- O-vacancy defect close to the Al2O3 (amorphous)/ZnO(11-20) heterointerface, z = 4.2 Å into a-Al2O3 (z = 0 at interface 1), bonding neighbors: 3 Al: HSE06 (remark: one site in one model; this method missed its lab check) A_iso(27Al) of the atom with the highest spin population, q = +1 527.8 MHz
- missing O atom near the interface of noncrystalline Al2O3 with the β-Ga2O3(-201) surface, z = 5.0 Å into a-Al2O3 (z = 0 at interface 1), bonding neighbors: 3 Al: HSE06 (remark: one site in one model; this method missed its lab check) A_iso(27Al) of the atom with the highest spin population, q = +1 779.6 MHz